DFT results

## α-cristobalite SiO2(101) with 4.9 single silanols per nm², band of the bend of OH bonded to Si (mixed with the Si-O stretch of OH bonded to Si; motion of the slab's own bonds; the lower in wavenumber of 2 such; one mode per cell) at the reacting site after the step Y-O-H* + HfCl4 → Y-O-HfCl3* + HCl (earlier: YCp3 binds at O-H and loses Cp as CpH, then H2O replaces the grafted group's Cp with OH, releasing CpH (twice)), 1.6 nm² cell
rev-vdW-DF2 results
remark: such values missed their lab check in r2SCAN+rVV10; one OH had gained or lost an atom beforehand, which the equation doesn't show; the product may have lower forms; less sure, as it couples to atoms that were held
ν̃_harm: 844 1/cm

## InGaZnO4 (amorphous, surface OH: 6.9 nm⁻²), band of the rock of CH3 bonded to Ga (mixed with the Ga-O stretch of OH bonded to Ga; the lower in wavenumber of 2 such; 2 modes per cell) at the reacting site before the step O-GaMe2* + H2O → O-GaMe(OH)* + CH4 (earlier: GaMe3 binds at O-H and loses Me as CH4), simulation cell of 1.2 nm²
r2SCAN+rVV10 results
remark: such values missed their lab check in r2SCAN+rVV10; one small patch, and a learned potential made the glass
intensity-weighted mean harmonic frequency: 694 1/cm
harmonic frequency ω of the deuterated analog (D for H): 529 1/cm

## H/Si(110) (H-capped everywhere but the reacting site), band of the antisymmetric Si-H stretch of SiH3 bonded to Si (one mode per cell) at the reacting site after the step Si2H6(g) → Si2H5* + H* (at two bonded surface atoms (bare Si and bare Ge)), simulation cell of 1.3 nm²
r2SCAN+rVV10 results
remark: the product may have lower forms
ν̃_harm: 2226 1/cm
anharmonic wavenumber estimated from a Morse potential: 2149 1/cm
harmonic frequency ω of the deuterated analog (D for H): 1609 1/cm